G0W0@ωB97X-D3(BJ)//ωB97X-D3(BJ) predicts that gaseous GeMe3(NSi2H6) (name: (disilylamino)trimethylgermane) has an IE of occupied level 1, numbered from the top with degenerate levels merged of 9.4 eV, an IE of occupied level 2, numbered from the top with degenerate levels merged of 10.8 eV, an IE of occupied level 3, numbered from the top with degenerate levels merged of 11.2 eV, an IE of occupied level 4, numbered from the top with degenerate levels merged of 11.5 eV, an IE of occupied level 5, numbered from the top with degenerate levels merged of 11.9 eV and an IE of occupied level 6, numbered from the top with degenerate levels merged of 12.3 eV.

G0W0@ωB97X-D3(BJ)//ωB97X-D3(BJ) gives gaseous F3NO (name: trifluoramine oxide) an IE of occupied level 1, numbered from the top with degenerate levels merged of 14.4 eV, an IE of occupied level 2, numbered from the top with degenerate levels merged of 16.3 eV and an IE of occupied level 3, numbered from the top with degenerate levels merged of 17.7 eV.

G0W0@ωB97X-D3(BJ)//ωB97X-D3(BJ) gives gaseous TaO(OMe)3 (name: trimethoxooxotantalum) (remark: not checked against measurements) an IE of occupied level 1, numbered from the top with degenerate levels merged of 10.8 eV, an IE of occupied level 2, numbered from the top with degenerate levels merged of 11.2 eV, an IE of occupied level 3, numbered from the top with degenerate levels merged of 12.1 eV, an IE of occupied level 4, numbered from the top with degenerate levels merged of 12.3 eV, an IE of occupied level 5, numbered from the top with degenerate levels merged of 15.6 eV and an IE of occupied level 6, numbered from the top with degenerate levels merged of 15.6 eV.

G0W0@ωB97X-D3(BJ)//ωB97X-D3(BJ) gives gaseous SiBr(NMe2)2 (name: bromobis(dimethylamido)silicon) (remark: not checked against measurements) an IE of occupied level 1, numbered from the top with degenerate levels merged of 7.5 eV, an IE of occupied level 2, numbered from the top with degenerate levels merged of 8.8 eV, an IE of occupied level 3, numbered from the top with degenerate levels merged of 9.1 eV, an IE of occupied level 4, numbered from the top with degenerate levels merged of 9.7 eV, an IE of occupied level 5, numbered from the top with degenerate levels merged of 10.5 eV and an IE of occupied level 6, numbered from the top with degenerate levels merged of 10.6 eV.

G0W0@ωB97X-D3(BJ)//ωB97X-D3(BJ) predicts that gaseous RuH2(PF3)2 (name: dihydridobis(trifluorophosphine)ruthenium) (remark: not checked against measurements) has an IE of occupied level 1, numbered from the top with degenerate levels merged of 9.0 eV, an IE of occupied level 2, numbered from the top with degenerate levels merged of 9.2 eV, an IE of occupied level 3, numbered from the top with degenerate levels merged of 9.7 eV, an IE of occupied level 4, numbered from the top with degenerate levels merged of 12.0 eV, an IE of occupied level 5, numbered from the top with degenerate levels merged of 12.3 eV and an IE of occupied level 6, numbered from the top with degenerate levels merged of 12.4 eV.

G0W0@ωB97X-D3(BJ)//ωB97X-D3(BJ) predicts that gaseous TiS (name: titanium monosulfide) (remark: not checked against measurements) has an IE of occupied level 1, numbered from the top with degenerate levels merged of 7.3 eV, an IE of occupied level 2, numbered from the top with degenerate levels merged of 8.1 eV, an IE of occupied level 3, numbered from the top with degenerate levels merged of 8.8 eV, an IE of occupied level 4, numbered from the top with degenerate levels merged of 8.8 eV, an IE of occupied level 5, numbered from the top with degenerate levels merged of 9.4 eV and an IE of occupied level 6, numbered from the top with degenerate levels merged of 9.5 eV.

G0W0@ωB97X-D3(BJ)//ωB97X-D3(BJ) gives gaseous BH3(NCMe) (name: (acetonitrile)trihydridoboron) an IE of occupied level 1, numbered from the top with degenerate levels merged of 10.5 eV, an IE of occupied level 2, numbered from the top with degenerate levels merged of 13.6 eV, an IE of occupied level 3, numbered from the top with degenerate levels merged of 14.4 eV, an IE of occupied level 4, numbered from the top with degenerate levels merged of 17.2 eV, an IE of occupied level 5, numbered from the top with degenerate levels merged of 18.0 eV and an IE of occupied level 6, numbered from the top with degenerate levels merged of 19.9 eV.

G0W0@ωB97X-D3(BJ)//ωB97X-D3(BJ) predicts that gaseous GaMe2(NMe2) (name: (dimethylamido)dimethylgallium) has an IE of occupied level 1, numbered from the top with degenerate levels merged of 8.2 eV.

G0W0@ωB97X-D3(BJ)//ωB97X-D3(BJ) predicts that gaseous LiI (name: lithium iodide) has an IE of occupied level 1, numbered from the top with degenerate levels merged of 8.6 eV.

G0W0@ωB97X-D3(BJ)//ωB97X-D3(BJ) gives gaseous SnBrI2 (name: bromodiiodotin) (remark: not checked against measurements) an IE of occupied level 1, numbered from the top with degenerate levels merged of 8.7 eV, an IE of occupied level 2, numbered from the top with degenerate levels merged of 10.0 eV, an IE of occupied level 3, numbered from the top with degenerate levels merged of 10.2 eV, an IE of occupied level 4, numbered from the top with degenerate levels merged of 10.4 eV, an IE of occupied level 5, numbered from the top with degenerate levels merged of 10.6 eV and an IE of occupied level 6, numbered from the top with degenerate levels merged of 10.6 eV.

G0W0@ωB97X-D3(BJ)//ωB97X-D3(BJ) predicts that gaseous SiCl2Br (name: bromodichlorosilyl radical) (remark: not checked against measurements) has an IE of occupied level 1, numbered from the top with degenerate levels merged of 9.3 eV, an IE of occupied level 2, numbered from the top with degenerate levels merged of 11.4 eV, an IE of occupied level 3, numbered from the top with degenerate levels merged of 11.7 eV, an IE of occupied level 4, numbered from the top with degenerate levels merged of 12.3 eV, an IE of occupied level 5, numbered from the top with degenerate levels merged of 12.7 eV and an IE of occupied level 6, numbered from the top with degenerate levels merged of 13.3 eV.

G0W0@ωB97X-D3(BJ)//ωB97X-D3(BJ) gives gaseous AlFBr (name: bromofluoroaluminium) (remark: not checked against measurements) an IE of occupied level 1, numbered from the top with degenerate levels merged of 9.2 eV, an IE of occupied level 2, numbered from the top with degenerate levels merged of 11.4 eV, an IE of occupied level 3, numbered from the top with degenerate levels merged of 13.1 eV, an IE of occupied level 4, numbered from the top with degenerate levels merged of 13.7 eV, an IE of occupied level 5, numbered from the top with degenerate levels merged of 15.3 eV and an IE of occupied level 6, numbered from the top with degenerate levels merged of 16.8 eV.

G0W0@ωB97X-D3(BJ)//ωB97X-D3(BJ) predicts that gaseous W(CO)5(PH3) (name: pentacarbonyl(phosphine)tungsten) (remark: not checked against measurements) has an IE of occupied level 1, numbered from the top with degenerate levels merged of 7.8 eV, an IE of occupied level 2, numbered from the top with degenerate levels merged of 8.0 eV, an IE of occupied level 3, numbered from the top with degenerate levels merged of 11.8 eV, an IE of occupied level 4, numbered from the top with degenerate levels merged of 13.7 eV, an IE of occupied level 5, numbered from the top with degenerate levels merged of 14.6 eV and an IE of occupied level 6, numbered from the top with degenerate levels merged of 14.7 eV.

G0W0@ωB97X-D3(BJ)//ωB97X-D3(BJ) gives gaseous SiH(NH2)2 (name: diamidohydridosilicon) (remark: not checked against measurements) an IE of occupied level 1, numbered from the top with degenerate levels merged of 7.5 eV, an IE of occupied level 2, numbered from the top with degenerate levels merged of 9.9 eV, an IE of occupied level 3, numbered from the top with degenerate levels merged of 10.2 eV, an IE of occupied level 4, numbered from the top with degenerate levels merged of 10.6 eV, an IE of occupied level 5, numbered from the top with degenerate levels merged of 11.2 eV and an IE of occupied level 6, numbered from the top with degenerate levels merged of 12.8 eV.

G0W0@ωB97X-D3(BJ)//ωB97X-D3(BJ) gives gaseous ScCl2(OMe) (name: dichloro(methoxo)scandium) (remark: not checked against measurements) an IE of occupied level 1, numbered from the top with degenerate levels merged of 11.1 eV, an IE of occupied level 2, numbered from the top with degenerate levels merged of 11.7 eV, an IE of occupied level 3, numbered from the top with degenerate levels merged of 11.8 eV, an IE of occupied level 4, numbered from the top with degenerate levels merged of 12.3 eV, an IE of occupied level 5, numbered from the top with degenerate levels merged of 12.7 eV and an IE of occupied level 6, numbered from the top with degenerate levels merged of 15.9 eV.

G0W0@ωB97X-D3(BJ)//ωB97X-D3(BJ) predicts that gaseous MoOF2 (name: difluorooxomolybdenum) (remark: not checked against measurements) has an IE of occupied level 1, numbered from the top with degenerate levels merged of 10.0 eV, an IE of occupied level 2, numbered from the top with degenerate levels merged of 10.2 eV, an IE of occupied level 3, numbered from the top with degenerate levels merged of 13.6 eV, an IE of occupied level 4, numbered from the top with degenerate levels merged of 13.9 eV, an IE of occupied level 5, numbered from the top with degenerate levels merged of 14.1 eV and an IE of occupied level 6, numbered from the top with degenerate levels merged of 14.2 eV.

G0W0@ωB97X-D3(BJ)//ωB97X-D3(BJ) predicts that gaseous SnH3 (name: tin trihydride) (remark: not checked against measurements) has an IE of occupied level 1, numbered from the top with degenerate levels merged of 8.5 eV, an IE of occupied level 2, numbered from the top with degenerate levels merged of 11.7 eV, an IE of occupied level 3, numbered from the top with degenerate levels merged of 12.0 eV, an IE of occupied level 4, numbered from the top with degenerate levels merged of 16.4 eV and an IE of occupied level 5, numbered from the top with degenerate levels merged of 17.1 eV.

G0W0@ωB97X-D3(BJ)//ωB97X-D3(BJ) predicts that gaseous nPr (name: propyl radical) (remark: not checked against measurements) has an IE of occupied level 1, numbered from the top with degenerate levels merged of 8.5 eV, an IE of occupied level 2, numbered from the top with degenerate levels merged of 12.7 eV, an IE of occupied level 3, numbered from the top with degenerate levels merged of 13.0 eV, an IE of occupied level 4, numbered from the top with degenerate levels merged of 14.5 eV, an IE of occupied level 5, numbered from the top with degenerate levels merged of 15.5 eV and an IE of occupied level 6, numbered from the top with degenerate levels merged of 15.9 eV.

G0W0@ωB97X-D3(BJ)//ωB97X-D3(BJ) gives gaseous FeCl3 (name: iron trichloride) (remark: not checked against measurements) an IE of occupied level 1, numbered from the top with degenerate levels merged of 11.6 eV, an IE of occupied level 2, numbered from the top with degenerate levels merged of 11.6 eV, an IE of occupied level 3, numbered from the top with degenerate levels merged of 12.2 eV, an IE of occupied level 4, numbered from the top with degenerate levels merged of 12.3 eV, an IE of occupied level 5, numbered from the top with degenerate levels merged of 12.3 eV and an IE of occupied level 6, numbered from the top with degenerate levels merged of 12.7 eV.

G0W0@ωB97X-D3(BJ)//ωB97X-D3(BJ) predicts that gaseous YCl2(OiPr) (name: dichloro(isopropoxo)yttrium) (remark: not checked against measurements) has an IE of occupied level 1, numbered from the top with degenerate levels merged of 10.7 eV, an IE of occupied level 2, numbered from the top with degenerate levels merged of 11.4 eV, an IE of occupied level 3, numbered from the top with degenerate levels merged of 11.5 eV, an IE of occupied level 4, numbered from the top with degenerate levels merged of 11.9 eV, an IE of occupied level 5, numbered from the top with degenerate levels merged of 12.3 eV and an IE of occupied level 6, numbered from the top with degenerate levels merged of 13.2 eV.

G0W0@ωB97X-D3(BJ)//ωB97X-D3(BJ) gives gaseous SiH2Me2 (name: dimethylsilane) an IE of occupied level 1, numbered from the top with degenerate levels merged of 11.4 eV, an IE of occupied level 2, numbered from the top with degenerate levels merged of 11.7 eV, an IE of occupied level 3, numbered from the top with degenerate levels merged of 11.9 eV, an IE of occupied level 4, numbered from the top with degenerate levels merged of 14.2 eV, an IE of occupied level 5, numbered from the top with degenerate levels merged of 14.7 eV and an IE of occupied level 6, numbered from the top with degenerate levels merged of 17.0 eV.

G0W0@ωB97X-D3(BJ)//ωB97X-D3(BJ) predicts that gaseous LaS (name: lanthanum monosulfide) (remark: not checked against measurements) has an IE of occupied level 1, numbered from the top with degenerate levels merged of 5.8 eV, an IE of occupied level 2, numbered from the top with degenerate levels merged of 8.3 eV, an IE of occupied level 3, numbered from the top with degenerate levels merged of 8.4 eV, an IE of occupied level 4, numbered from the top with degenerate levels merged of 17.7 eV, an IE of occupied level 5, numbered from the top with degenerate levels merged of 26.0 eV and an IE of occupied level 6, numbered from the top with degenerate levels merged of 26.2 eV.

G0W0@ωB97X-D3(BJ)//ωB97X-D3(BJ) predicts that gaseous V(NEtMe)2 (name: bis(ethylmethylamido)vanadium) (remark: not checked against measurements) has an IE of occupied level 1, numbered from the top with degenerate levels merged of 6.9 eV, an IE of occupied level 2, numbered from the top with degenerate levels merged of 7.0 eV, an IE of occupied level 3, numbered from the top with degenerate levels merged of 7.0 eV, an IE of occupied level 4, numbered from the top with degenerate levels merged of 7.1 eV, an IE of occupied level 5, numbered from the top with degenerate levels merged of 7.4 eV and an IE of occupied level 6, numbered from the top with degenerate levels merged of 7.8 eV.

G0W0@ωB97X-D3(BJ)//ωB97X-D3(BJ) predicts that gaseous In(vinyl) (name: vinylindium) has an IE of occupied level 1, numbered from the top with degenerate levels merged of 7.8 eV.